r2SCAN gives stillwellite-type BaBAsO5 (temperature: 300 K) a lattice thermal conductivity within one 100 nm grain (a) of 0.86 W/(m K), a lattice thermal conductivity within one 100 nm grain (b) of 0.86 W/(m K) and a lattice thermal conductivity within one 100 nm grain (c) of 3.4 W/(m K). r2SCAN gives amorphous Sb30As6Se64 a static dielectric constant of 19.956. r²SCAN + spin-orbit coupling predicts that orthorhombic InCoTi (Cmcm) has a magnetic anisotropy constant of 0.012 MJ/m³ and a magnetic anisotropy energy of 0.0037 meV per magnetic atom. HSE06 predicts that trigonal Pt2SrBa3O9 (P-3m1) has a theoretical band gap of 0.53 eV. r²SCAN + spin-orbit coupling predicts that mobile electrons in hexagonal Sc2Ba3TeO9 (P63mc) has a highest power factor over relaxation time (300 K) of 3.5 ×10¹⁰ W/(m K² s), a highest power factor over relaxation time (600 K) of 7.4 ×10¹⁰ W/(m K² s) and a highest power factor over relaxation time (900 K) of 9.0 ×10¹⁰ W/(m K² s). r2SCAN gives the Mössbauer hyperfine parameters of 197Au in tetragonal Zn2Au2Sb (I4/mmm) a quadrupole splitting (Au) of -2.13 mm/s, a field gradient Vzz (Au) of -20.1 ×10²¹ V/m² and a field gradient's asymmetry (Au) of 0.00. r²SCAN+rVV10 with HSE06 band edges predicts that molybdenum substituting for vanadium (Mo_V) in orthorhombic vanadia (V2O5) (Pnma) (4c position, (x, y, z) = (0.37, 0.25, 0.02), μ_i fixed by equilibrium with the crystal's decomposition products) has a formation energy with Fermi level in mid gap of -0.43 eV. r²SCAN + spin-orbit coupling predicts that MgFeSb (P4/nmm) has an orbital moments (spins along c, Fe) of 0.089 μB, an orbital moments (spins along c, Sb) of 0.005 μB, an orbital moments (spins along [1 −1 0], Fe) of 0.075 μB and an orbital moments (spins along [1 −1 0], Sb) of 0.003 μB. r²SCAN shifted to the HSE06 gap gives monoclinic VCoTlS3 (P21/m) a refractive index at 589 nm (at 30° from a) of 3.25, a refractive index at 589 nm (along b) of 3.41 and a refractive index at 589 nm (at 52° from c) of 3.27. r2SCAN predicts that the 197Au Mössbauer spectrum of Zr3NiPdAuZn3 (P-6) has a quadrupole splitting (Au) of 1.75 mm/s, a field gradient Vzz (Au) of 16.5 ×10²¹ V/m² and a field gradient's asymmetry (Au) of 0.00. r²SCAN with HSE06 band edges predicts that aluminum substituting for titanium (AlTi) in anatase titanium(IV) oxide (I41/amd) (in the growth limit that most favours this defect) has a formation energy with Fermi level in mid gap of 0.93 eV. r²SCAN + spin-orbit coupling gives rhombohedral PdIr2Co (R-3m) an orbital moments (spins along c, Ir) of 0.022 μB, an orbital moments (spins along a, Co) of 0.064 μB and an orbital moments (spins along a, Ir) of 0.065 μB. r²SCAN+rVV10 with HSE06 band edges predicts that a bilayer with MoSe2 on top of BiClTe (remark: this method failed a lab check: barrier for holes) has a hole barrier from the lower sheet into the upper of -0.256 eV. When YVO4 (I41/amd) is measured, the band gap is 3.8 eV. G₀W₀@r²SCAN gives zircon-type yttrium vanadate (using the r²SCAN-relaxed structure) a theoretical band gap of 4.97 eV. r2SCAN predicts that a Si channel with an amorphous Sc0.7Ta0.3O1.8 dielectric (remark: a learned potential made the glass; this method failed its lab check) has an insulator density of 5.198 g/cm³ and an insulator's optical permittivity of 4.100. r²SCAN with HSE06 band edges predicts that silicon substituting for antimony (SiSb) in rhombohedral caesium hexafluoroantimonate (CsSbF6) (R-3) (in the growth limit that most favours this defect) has a formation energy with Fermi level at valence band top (charge 0) of 0.08 eV and a formation energy with Fermi level at valence band top (charge -1) of 4.73 eV. r²SCAN with HSE06 band edges gives lanthanum substituting for barium (LaBa) in monoclinic NbAlBaO5 (C2/c) (remark: further charges may be stable) a transition level below conduction band (+1/0) of 0.52 eV. r2SCAN predicts that the 193Ir Mössbauer spectrum of BaFeIrAs2 (I-4m2) has a quadrupole splitting (Ir) of 1.25 mm/s, a field gradient Vzz (Ir) of 8.08 ×10²¹ V/m² and a field gradient's asymmetry (Ir) of 0.07. r²SCAN + spin-orbit coupling predicts that hexagonal InMn4GeC2 (P-6m2) has a magnetic anisotropy constant of -0.11 MJ/m³ and a magnetic anisotropy energy of -0.017 meV per magnetic atom. r2SCAN gives tetragonal In4ZnRh5 (P4/mmm) an energy above hull of 4 meV/atom. r²SCAN with hybrid band edges gives amorphous Al0.7Zn0.3O1.35 on 4H-SiC (remark: a learned potential made the glass; this method failed a lab check: barrier for electrons) an electron barrier of -0.015 eV. r²SCAN+rVV10 gives the Mössbauer hyperfine parameters of 197Au in triclinic AuS2Cl2 (P-1) a quadrupole splitting (Au) of -1.44 mm/s, a field gradient Vzz (Au) of -12.6 ×10²¹ V/m² and a field gradient's asymmetry (Au) of 0.68. r²SCAN+rVV10 gives the Mössbauer hyperfine parameters of 237Np in trigonal NpAg2Br6 (P-31m) an isomer shift against NpAl2 (Np) of -1 mm/s. r²SCAN + spin-orbit coupling predicts that tetragonal RhCrV2 (P4/mmm) has an orbital moments (spins along c, Cr) of -0.003 μB.